Calculated properties

CaF2 in Fm-3m, +1% uniaxial strain along [110] | r2SCAN+D4 | computed lowest direct band-gap energy E_dir: 8.285 eV [experiment: unstrained CaF2 (fluorite, Fm-3m): smallest direct gap = 11.7 eV (single crystal, Γ15-Γ1 interband transition, above exciton peak, reflection spectra)]
ordered InP0.25As0.25Sb0.5 in Pmm2, +1% (001) biaxial strain | HSE06 | computed bandgap: 0.4 eV
ZrAl2 (zirconium dialuminide) in P6/mmm, ε_[1-100] = -4.5%, uniaxial | HSEsol | density of states N(E) averaged over approximately E_F ± 0.2 eV: 0.261 states/eV per atom | average Fermi velocity: 8.831 10⁵ m/s | σ (uniaxial, tension positive): -7.837 GPa
ordered Sc0.5In0.25Ga0.25N in Pm | PBEsol (remark: without LO-TO splitting) | highest-frequency Γ mode without LO–TO splitting: 641 cm-1
AlZn2AgLa in Imm2 | LDA | V/N: 19 Å^3/atom
PtTa in Cmcm, (010) in-plane biaxial strain of +3%, no out-of-plane cell relaxation | EAM (force field) | energy difference ΔE with respect to the unstrained lattice: 34.81 meV/atom | average in-plane normal stress (+ tensile, − compressive): 10.05 GPa
NbSiP in P4/nmm | PET-MAD-S 1.6 (machine-learned potential) | lowest zone-center optical phonon frequency (negative if imaginary): 132.0 cm-1
ScPtAgIn in F-43m | HSE06 | elastic stiffness constant C44: 68.50 GPa | Hill-averaged Poisson ratio: 0.358
LaSr2NaSe4 in P2/m, -1.5% (001) biaxial strain | PBEsol | lowest zone-center optical phonon frequency (negative if imaginary): 61.88 cm-1 | average electronic part of the relative permittivity: 5.944 | directionally averaged long-wavelength refractive index: 2.438
ordered CsMgP0.5As0.5 in P4mm | PET-MAD-S 1.6 (machine-learned potential) (remark: without LO-TO splitting) | highest-frequency Γ mode without LO–TO splitting: 306 cm-1
W2InScO8 in P-3m1 | PBEsol | electron effective mass: 1.18 m_0
RhTa5 in P4/mmm, -1% (001) biaxial strain | HSE06 | lowest zone-center optical phonon frequency (negative if imaginary): 77.61 cm-1
CdBe3SeTe3 in R3m, at the lattice parameters of Be3ZnSeTe3 | DD-RSH-CAM | computed lowest direct band-gap energy E_dir: 2.194 eV
InMn2AgTe4 in I-42m, +1.5% (001) biaxial strain | DD-RSH-CAM | computed lowest direct band-gap energy E_dir: 2.071 eV | maximum atom-resolved spin moment: 4.732 μ_B
InTlMgCl4 in Cm | PET-OMat-S (machine-learned potential) | E_f: -1.5 eV atom⁻¹
Al4Pt4VTa3 in P-43m | PBEsol (remark: doubtful: the gap is so narrow that the bands may be inverted) | orientationally averaged effective hole mass (harmonic average): 0.168 m_0
Lu2MgGeO6 in R3, +1.2% (0001) biaxial strain | SevenNet-0 (machine-learned potential) | energy difference ΔE with respect to the unstrained lattice: 3.539 meV/atom | average in-plane normal stress (+ tensile, − compressive): 4.075 GPa
NbTa2N3 in P-62c | HSE06 | V/N: 11 Å^3/atom
PbSi4C5 in I-4 | PET-OMAD-S+D3(BJ) (machine-learned potential) | B_0: 196 GPa
ordered Cd0.75Zn0.25Se in R3m | HSE06 | computed bandgap: 1.6 eV
AuPtSr8 in C2/m | r2SCAN+SOC | E_f: -0.4 eV atom⁻¹
defect chalcopyrite mercury indium selenide | PBEsol | E_f: -0.4 eV atom⁻¹
zinc-blende ZnS in F-43m, +2% (110) biaxial strain | LDA+U | computed lowest direct band-gap energy E_dir: 2.611 eV [experiment: unstrained ZnS (zincblende, F-43m): band gap = 3.8 eV (direct)]
spinel Ge2SiN4, (111) in-plane biaxial strain of +3%, no out-of-plane cell relaxation | r2SCAN | energy difference ΔE with respect to the unstrained lattice: 35.52 meV/atom | average in-plane normal stress (+ tensile, − compressive): 18.92 GPa
TiHf2Sc6Mg3 in Cmmm | PET-MAD-S 1.6 (machine-learned potential) | B_0: 55 GPa
Ti6N in P-31m, +0.5% (0001) biaxial strain | HSE06 | density of states N(E) averaged over approximately E_F ± 0.2 eV: 0.440 states/eV per atom | energy difference ΔE with respect to the unstrained lattice: 0.776 meV/atom | average in-plane normal stress (+ tensile, − compressive): 1.612 GPa
Zn3Cd3SeTe5 in P3m1 | PBEsol (remark: doubtful) | average κ_L at 300 K: 2.631 W/m·K | κ_L,c(300 K): 2.256 W/m·K | mean κ_lat of the monoisotopic crystal at T = 300 K: 2.668 W/m·K
Al2Mg2Se3Te2 in P-3m1 | r2SCAN+D3(BJ) (remark: doubtful: two programs disagree under rVV10) | orientationally averaged effective hole mass (harmonic average): 0.703 m_0
GaNi3Si2 in P6/mmm | PBEsol | V/N: 13 Å^3/atom
ordered Sn0.2Si0.8 in C2/m | r2SCAN | crystal density: 3.388 g/cc | mean nearest-neighbour distance: 2.392 angstrom | lattice constant a: 13.28 angstrom | b: 3.993 angstrom | c lattice constant: 9.812 angstrom | cell angle beta (conventional cell): 119.5 degrees
ordered Hf0.5Zr0.5As0.5P0.5 in P-6m2 | rVV10 (remark: doubtful: it includes the strain energy of another functional's geometry) | E_f: -1.2 eV atom⁻¹
HfZr4TiN6 in P4mm | HSE06 | computed bandgap: 0.0 eV